## reaction RhCp(CO)2* + H* → Rh(CO)2* + CpH* on Rh(111) precovered with 5.1 H per nm², 1.57 nm² of surface per periodic cell
harmonic transition-state theory on r2SCAN+rVV10//rev-vdW-DF2 results
remark: the same calculation in rev-vdW-DF2 missed its lab check on clean surfaces' barriers; only an estimate, as no saddle converged; the slab's lower magnetic state isn't used; may be too fast, as any rise to the separated fragments isn't counted
log10 of the forward rate constant in s⁻¹ at 200 °C, per site at unit coverages: -4.9
log10 of the forward rate constant in s⁻¹ at 300 °C, per site at unit coverages: -1.8
log10 of the forward rate constant in s⁻¹ at 400 °C, per site at unit coverages: 0.4

## dissociation of adsorbed SiHBr$_{2}$ into adsorbed SiBr$_{2}$ and H on Si/Ti-terminated C54 TiSi$_{2}$(131) (a < b < c setting)
harmonic transition-state theory on optB88-vdW//rev-vdW-DF2 results
remark: the same calculation in rev-vdW-DF2 missed its lab check on barriers; a reactant or product has no intact minimum
200 °C forward rate constant, log10(k/s⁻¹): 4.9
300 °C forward rate constant, log10(k/s⁻¹): 6.3
400 °C forward rate constant, log10(k/s⁻¹): 7.3

## the reaction C2* → 2 C* on Ru(10-15)
harmonic transition-state theory on optB88-vdW//rev-vdW-DF2 results
remark: the same calculation in rev-vdW-DF2 missed its lab check on barriers
200 °C forward rate constant, log10(k/s⁻¹): -5.2
300 °C forward rate constant, log10(k/s⁻¹): -2.1
400 °C forward rate constant, log10(k/s⁻¹): 0.1
log10 of the reverse rate coefficient in s⁻¹ per surface site at 300 °C, for unit coverages of the reacting species: -0.1

## the reaction SiIN(CH3)2* → SiN(CH3)2* + I* on Si-terminated ZrSi2(021) (axes c < a < b)
harmonic transition-state theory on rev-vdW-DF2 results
remark: this method missed its lab check on barriers
200 °C forward rate constant, log10(k/s⁻¹): 10.9
300 °C forward rate constant, log10(k/s⁻¹): 11.2
400 °C forward rate constant, log10(k/s⁻¹): 11.4
log10 of the reverse rate coefficient in s⁻¹ per surface site at 300 °C, for unit coverages of the reacting species: 3.0

## splitting of cyclo[CH(SiH)CHCHCHCH] into cyclo[CH(Si)CHCHCHCH] and atomic hydrogen on silicon-terminated IrSi(011) (all species adsorbed, axes b < a < c)
harmonic transition-state theory on RPBE//rev-vdW-DF2 results
200 °C forward rate constant, log10(k/s⁻¹): 12.7
300 °C forward rate constant, log10(k/s⁻¹): 12.8
400 °C forward rate constant, log10(k/s⁻¹): 12.9
log10 of the reverse rate coefficient in s⁻¹ per surface site at 300 °C, for unit coverages of the reacting species: 12.1

## the reaction Ta(NH3)I5* → Ta(NH2)I5* + H* on N-terminated ε-TaN(10-11)
harmonic transition-state theory on optB88-vdW//rev-vdW-DF2 results
remark: the same calculation in rev-vdW-DF2 missed its lab check on barriers; further bonds break past the saddle
200 °C forward rate constant, log10(k/s⁻¹): 11.0
300 °C forward rate constant, log10(k/s⁻¹): 11.3
400 °C forward rate constant, log10(k/s⁻¹): 11.6
log10 of the reverse rate coefficient in s⁻¹ per surface site at 300 °C, for unit coverages of the reacting species: 0.2

## the reaction Ni(CO)4* → Ni(CO)3* + CO* on Al/Ni-terminated NiAl(110) precovered with 5.3 CH3 per nm², 0.94 nm² cell
harmonic transition-state theory on optB88-vdW//rev-vdW-DF2 results
remark: the same calculation in rev-vdW-DF2 missed its lab check on clean surfaces' barriers; the layer rearranges into a lower form than its reference; counts from the reactant's rearranged layer; the top may be too high, as its layer is in a higher form than the reactant's; may be too fast, as any rise to the separated fragments isn't counted
200 °C forward rate constant, log10(k/s⁻¹): 8.2
300 °C forward rate constant, log10(k/s⁻¹): 8.6
400 °C forward rate constant, log10(k/s⁻¹): 8.8

## elementary step RhCl(ads) → Rh(ads) + Cl(ads) on the Si-terminated (011) surface of MnP-type RhSi (axes b < a < c)
harmonic transition-state theory on rev-vdW-DF2 results
remark: this method missed its lab check on barriers
200 °C forward rate constant, log10(k/s⁻¹): 9.7
300 °C forward rate constant, log10(k/s⁻¹): 10.2
400 °C forward rate constant, log10(k/s⁻¹): 10.5
log10 of the reverse rate coefficient in s⁻¹ per surface site at 300 °C, for unit coverages of the reacting species: 10.7

## reaction Al(N(CH3)3)* → Al* + N(CH3)3* on Al-terminated γ-TiAl(110)
harmonic transition-state theory on optB88-vdW//rev-vdW-DF2 results
remark: the same calculation in rev-vdW-DF2 missed its lab check on barriers
200 °C forward rate constant, log10(k/s⁻¹): 4.9
300 °C forward rate constant, log10(k/s⁻¹): 6.4
400 °C forward rate constant, log10(k/s⁻¹): 7.5
log10 of the reverse rate coefficient in s⁻¹ per surface site at 300 °C, for unit coverages of the reacting species: 8.2

## surface dissociation step CH$_{3}$CH* + * → CH$_{2}$CH* + H* on Al/Ir-terminated IrAl(110)
harmonic transition-state theory on r2SCAN+rVV10//rev-vdW-DF2 results
remark: the same calculation in rev-vdW-DF2 missed its lab check on barriers
200 °C forward rate constant, log10(k/s⁻¹): 9.0
300 °C forward rate constant, log10(k/s⁻¹): 9.7
400 °C forward rate constant, log10(k/s⁻¹): 10.1
log10 of the reverse rate coefficient in s⁻¹ per surface site at 300 °C, for unit coverages of the reacting species: 3.4

## reaction MoO2Cl2* + Si* → MoO2Cl* + SiCl* on Si-terminated hexagonal MoSi2(10-11)
harmonic transition-state theory on RPBE//rev-vdW-DF2 results
log10 of the forward rate constant in s⁻¹ at 200 °C, per site at unit coverages: 1.7
log10 of the forward rate constant in s⁻¹ at 300 °C, per site at unit coverages: 3.7
log10 of the forward rate constant in s⁻¹ at 400 °C, per site at unit coverages: 5.0
log10 of the reverse rate coefficient in s⁻¹ per surface site at 300 °C, for unit coverages of the reacting species: -0.7

## the reaction SiCl2OH* → SiClOH* + Cl* on Ru/Si-terminated CsCl-type RuSi(110)
harmonic transition-state theory on r2SCAN+rVV10//rev-vdW-DF2 results
remark: the same calculation in rev-vdW-DF2 missed its lab check on barriers
200 °C forward rate constant, log10(k/s⁻¹): 5.7
300 °C forward rate constant, log10(k/s⁻¹): 7.0
400 °C forward rate constant, log10(k/s⁻¹): 8.0
log10 of the reverse rate coefficient in s⁻¹ per surface site at 300 °C, for unit coverages of the reacting species: 10.6

## elementary step CH$_{3}$NHC* + * → CH$_{2}$NHC* + H* on Ni(111)
harmonic transition-state theory on rev-vdW-DF2 results
remark: this method missed its lab check on barriers
200 °C forward rate constant, log10(k/s⁻¹): 0.0
300 °C forward rate constant, log10(k/s⁻¹): 2.1
400 °C forward rate constant, log10(k/s⁻¹): 3.5
log10 of the reverse rate coefficient in s⁻¹ per surface site at 300 °C, for unit coverages of the reacting species: 8.1

## the reaction SiH3SiHSiH3* → SiH3SiH* + SiH3* on Si-terminated NiSi2(111)
harmonic transition-state theory on r2SCAN+rVV10//rev-vdW-DF2 results
remark: the same calculation in rev-vdW-DF2 missed its lab check on barriers
200 °C forward rate constant, log10(k/s⁻¹): 6.1
300 °C forward rate constant, log10(k/s⁻¹): 7.1
400 °C forward rate constant, log10(k/s⁻¹): 7.8
log10 of the reverse rate coefficient in s⁻¹ per surface site at 300 °C, for unit coverages of the reacting species: 3.7

## the reaction CH3CO* → CH2CO* + H* on Ir(111)
harmonic transition-state theory on optB88-vdW//rev-vdW-DF2 results
remark: the same calculation in rev-vdW-DF2 missed its lab check on barriers
200 °C forward rate constant, log10(k/s⁻¹): 1.8
300 °C forward rate constant, log10(k/s⁻¹): 3.5
400 °C forward rate constant, log10(k/s⁻¹): 4.8
log10 of the reverse rate coefficient in s⁻¹ per surface site at 300 °C, for unit coverages of the reacting species: 6.4

## Mo(CH$_{3}$C(O)CHC(CH$_{2}$)O)* → Mo* + CH$_{3}$C(O)CHC(CH$_{2}$)O* on Mo(111)
harmonic transition-state theory on rev-vdW-DF2 results
remark: this method missed its lab check on barriers; the barrier may be far too high, as the path may not begin at the reactant's lowest pose
200 °C forward rate constant, log10(k/s⁻¹): 8.9
300 °C forward rate constant, log10(k/s⁻¹): 9.7
400 °C forward rate constant, log10(k/s⁻¹): 10.3
log10 of the reverse rate coefficient in s⁻¹ per surface site at 300 °C, for unit coverages of the reacting species: 10.5

## the reaction CH3CH(CH3)OH* → CH3C(CH3)OH* + H* on W(110)
harmonic transition-state theory on rev-vdW-DF2 results
remark: this method missed its lab check on barriers
200 °C forward rate constant, log10(k/s⁻¹): 4.7
300 °C forward rate constant, log10(k/s⁻¹): 6.0
400 °C forward rate constant, log10(k/s⁻¹): 7.0
log10 of the reverse rate coefficient in s⁻¹ per surface site at 300 °C, for unit coverages of the reacting species: 3.1
log10 of the reactive sticking coefficient at 300 °C: -1.8

## the reaction tmeda* → CH3N(CH2)CH2CH2N(CH3)CH3* + H* on Al/Co-terminated CoAl(110), tmeda: tetramethylethylenediamine
harmonic transition-state theory on RPBE//rev-vdW-DF2 results
remark: the reactant is unbound in this method, so this means little
200 °C forward rate constant, log10(k/s⁻¹): 5.7
300 °C forward rate constant, log10(k/s⁻¹): 6.9
400 °C forward rate constant, log10(k/s⁻¹): 7.8

## the reaction Al(N(CH3)2)2(Cp)* → Al(N(CH3)2)2* + (Cp)* on Al/Rh-terminated RhAl(110)
harmonic transition-state theory on r2SCAN+rVV10//rev-vdW-DF2 results
remark: the same calculation in rev-vdW-DF2 missed its lab check on barriers; an earlier saddle may be higher
200 °C forward rate constant, log10(k/s⁻¹): 12.8
300 °C forward rate constant, log10(k/s⁻¹): 13.1
400 °C forward rate constant, log10(k/s⁻¹): 13.1
log10 of the reverse rate coefficient in s⁻¹ per surface site at 300 °C, for unit coverages of the reacting species: 8.0
log10 of the reactive sticking coefficient at 300 °C: 0.0

## CH$_{3}$N(CH$_{3}$)CHCN(CH$_{3}$)CH$_{3}$* + O* → CH$_{3}$N(CH$_{2}$)CHCN(CH$_{3}$)CH$_{3}$* + OH* on Co(0001)
harmonic transition-state theory on r2SCAN+rVV10//rev-vdW-DF2 results
remark: the same calculation in rev-vdW-DF2 missed its lab check on barriers
log10 of the forward rate constant in s⁻¹ at 200 °C, per site at unit coverages: 1.8
log10 of the forward rate constant in s⁻¹ at 300 °C, per site at unit coverages: 3.7
log10 of the forward rate constant in s⁻¹ at 400 °C, per site at unit coverages: 5.1
log10 of the reverse rate coefficient in s⁻¹ per surface site at 300 °C, for unit coverages of the reacting species: 2.9

## *Al(CH$_{3}$)$_{2}$ + *TaBr$_{5}$ → *Al(CH$_{3}$)$_{2}$Br + *TaBr$_{4}$ on Al-terminated Al$_{3}$Ta(110)
harmonic transition-state theory on RPBE//rev-vdW-DF2 results
remark: a lower minimum lies just before the saddle
log10 of the forward rate constant in s⁻¹ at 200 °C, per site at unit coverages: 10.3
log10 of the forward rate constant in s⁻¹ at 300 °C, per site at unit coverages: 10.6
log10 of the forward rate constant in s⁻¹ at 400 °C, per site at unit coverages: 10.8

## the reaction H2* → 2 H* on Al/Sc-terminated Al3Sc(111) precovered with 10.3 H per nm², 1.16 nm² cell
harmonic transition-state theory on RPBE//rev-vdW-DF2 results
200 °C forward rate constant, log10(k/s⁻¹): 4.7
300 °C forward rate constant, log10(k/s⁻¹): 6.0
400 °C forward rate constant, log10(k/s⁻¹): 7.0
log10 of the reverse rate coefficient in s⁻¹ per surface site at 300 °C, for unit coverages of the reacting species: 6.6
log10 of the reactive sticking coefficient at 300 °C, neglecting site blocking by the layer: -9.6

## H atom transfer from adsorbed HCN to the Al-terminated θ-CuAl$_{2}$(001) surface, leaving CN*
harmonic transition-state theory on optB88-vdW//rev-vdW-DF2 results
remark: the same calculation in rev-vdW-DF2 missed its lab check on barriers; the surface itself rearranges
200 °C forward rate constant, log10(k/s⁻¹): 3.9
300 °C forward rate constant, log10(k/s⁻¹): 5.6
400 °C forward rate constant, log10(k/s⁻¹): 6.8
log10 of the reverse rate coefficient in s⁻¹ per surface site at 300 °C, for unit coverages of the reacting species: 8.2
log10 of the reactive sticking coefficient at 300 °C: 0.0

## CH$_{3}$C* → CH$_{2}$C* + H* on the Si-terminated NbSi$_{2}$(10$\bar{1}$2) surface
harmonic transition-state theory on optB88-vdW//rev-vdW-DF2 results
remark: the same calculation in rev-vdW-DF2 missed its lab check on barriers; the barrier may be too low, as DFT didn't follow the whole path
200 °C forward rate constant, log10(k/s⁻¹): 4.8
300 °C forward rate constant, log10(k/s⁻¹): 6.2
400 °C forward rate constant, log10(k/s⁻¹): 7.2
log10 of the reverse rate coefficient in s⁻¹ per surface site at 300 °C, for unit coverages of the reacting species: 6.3